monoclinic Ba3PtS3Se3Zr in No. 9
functional: r²SCAN
E_f: -1.87 eV atom⁻¹

SnGeClF3 in P213
functional: r2SCAN+rVV10
incompressibility: 26 GPa

ScO(OH) in R-3m
functional: vdW-DF-cx
computed VBM–CBM gap: 4.28 eV

triclinic Al17Gd8Lu4N3O45Si3 in No. 1
functional: an estimate of Ce³⁺'s light (r2SCAN+U ΔSCF and a learned potential's force constants, scaled to measurement)
estimated Ce³⁺ 5d→4f emission energy: 1.71 eV

orthorhombic HoIrSi in No. 62
functional: r²SCAN
E_f: -1.18 eV atom⁻¹

orthorhombic NbPt in No. 59
functional: r²SCAN
elastic shear modulus: 111 GPa
Young's modulus E: 290 GPa

trigonal Fe5Si in No. 164
functional: r²SCAN
ρ: 7.42 g cm⁻³
energy above the lowest-energy combination of other phases: 1 meV per atom
cohesive energy of the solid: 4.82 eV atom⁻¹
electronic density of states at the Fermi level N(E_F): 0.64 per eV per atom

K3LuF6 in Ia-3, (100) surface
functional: r2SCAN+rVV10
specific surface energy: 0.46 J/m²

Ba2C6O in P-3m1
functional: r²SCAN
incompressibility: 113 GPa

Zr8TiNbZn2Sb4 in I-42m
functional: r2SCAN+rVV10
incompressibility: 128 GPa

monoclinic Al2CoGaO6 in No. 8
functional: r²SCAN
ρ: 4.83 g cm⁻³
energy above the lowest-energy combination of other phases: 52 meV per atom
cohesive energy of the solid: 5.63 eV atom⁻¹

monoclinic AgCu2O4(101) surface in No. 4
functional: r²SCAN
workfunction: 6.09 eV

tetragonal Ge2Os5Ti3 in No. 127
functional: r²SCAN
E_f: -0.16 eV atom⁻¹

HoMo15C8 in P1
functional: r²SCAN
incompressibility: 283 GPa

orthorhombic La2NiP(010) surface in No. 63
functional: PET-MAD
adsorption energy of intact CH4 from a machine-learned potential, with geometries optimized by the same potential: -0.11 eV

triclinic AgF6Sn in No. 2
functional: HSE06
computed VBM–CBM gap: 2.88 eV

Ni2GaGe2 in P3m1
functional: r²SCAN
ρ: 7.88 g cm⁻³
cohesive energy of the solid: 4.12 eV atom⁻¹
electronic density of states at the Fermi level N(E_F): 0.514 per eV per atom

matlockite-type FIPb
functional: vdW-DF3-opt2
E_f: -1.57 eV atom⁻¹

tetragonal Se2Si3TeZr3 in No. 129
functional: r2SCAN+rVV10
net magnetic moment μ: 0.00 Bohr magnetons per atom

Y3Bi2O in P4/nmm, (001) surface
functional: r²SCAN
specific surface energy: 0.57 J/m²

hexagonal CTi3(10-14) surface in No. 187
functional: PBEsol
specific surface energy: 2.41 J/m²

monoclinic SV in No. 10
functional: r²SCAN
ρ: 3.73 g cm⁻³
energy above the lowest-energy combination of other phases: 608 meV per atom
cohesive energy of the solid: 4.52 eV atom⁻¹
electronic density of states at the Fermi level N(E_F): 0.61 per eV per atom
expt.: SV (phase not stated): density = 4.89 g/cm³

LaAc3O4Te2 in C2/m
functional: HSE06
net magnetic moment μ: 0.00 Bohr magnetons per atom

monoclinic Ba2Cu2O3 in No. 12
functional: HSE06
computed minimum direct band gap: 3.63 eV

YMnFeO4 in C2/m
functional: r²SCAN
average surface energy of the equilibrium crystal shape: 0.75 J/m²
fraction of the Wulff shape covered by the predominant {hkl} family: 42 %
degree of flatness of the equilibrium particle shape: 1.02
elongation of the Wulff shape: 1.03
Wadell sphericity of the Wulff polyhedron: 0.85
formation energy of a 5 nm nanoparticle: -2.466 eV atom⁻¹

La4Ti26N39 in P-1
functional: r²SCAN
ρ: 4.57 g cm⁻³
energy above the lowest-energy combination of other phases: 38 meV per atom
cohesive energy of the solid: 6.35 eV atom⁻¹
electronic density of states at the Fermi level N(E_F): 0.15 per eV per atom

orthorhombic Co15Ni2Sn in No. 63
functional: r²SCAN
volume: 11.8 Å3/atom

CaNiO3 in R-3
functional: r2SCAN+U
ρ: 4.36 g cm⁻³
energy above the lowest-energy combination of other phases: 119 meV per atom

tetragonal CuPSeSi2Zr2 in No. 129
functional: r2SCAN+rVV10
average surface energy of the equilibrium crystal shape: 0.79 J/m²
fraction of the Wulff shape covered by the predominant {hkl} family: 68 %
degree of flatness of the equilibrium particle shape: 4.67
elongation of the Wulff shape: 1
Wadell sphericity of the Wulff polyhedron: 0.65
formation energy of a 5 nm nanoparticle: -0.838 eV atom⁻¹

tetragonal As2MgSn in No. 115
functional: HSE06
computed VBM–CBM gap: 0.64 eV

Sr2In2Ta3O10 in I4/mmm, (001) surface
functional: r2SCAN+rVV10
workfunction: 3.19 eV

B7AsO12 in P21/c
functional: r²SCAN
remark: with most of the surface rearranged
average surface energy of the equilibrium crystal shape: 0.24 J/m²
fraction of the Wulff shape covered by the predominant {hkl} family: 62 %
degree of flatness of the equilibrium particle shape: 2.6
elongation of the Wulff shape: 1.93
Wadell sphericity of the Wulff polyhedron: 0.64
formation energy of a 5 nm nanoparticle: -2.313 eV atom⁻¹